Simulation summary

1. paraelectric BaAl2O4, uniaxially strained by +2.4% along [0001]: DFT-PBEsol energy relative to the unstrained cell 4.804 meV/atom, uniaxial stress, positive in tension 4.504 GPa
2. Na2InBiBr6 (R3): M05 calculated smallest direct gap 4.186 eV
3. Hf2O3 (C2/m): SevenNet-0 (machine-learned potential) volume 12.6 Å³/atom
4. CdZn5Ga4 (R-3m): SevenNet-l3i5 (machine-learned potential) (remark: without LO-TO splitting) highest zone-center phonon 153 cm-1